Computed values

According to PBEsol, rocksalt magnesium monosulfide(110) in #225 (5.5 Å thin film) has an average nearest-neighbour interatomic distance of 2.536 Å, a height difference between the highest and lowest nuclei in the film of 3.701 Å and a minimum atomic pair distance r_min of 2.477 Å.
According to PBEsol, TiCuAl3(11-20) in #156 (4.2 Å thin film) has an average nearest-neighbour interatomic distance of 2.553 Å, a height difference between the highest and lowest nuclei in the film of 2.422 Å and a minimum atomic pair distance r_min of 2.504 Å.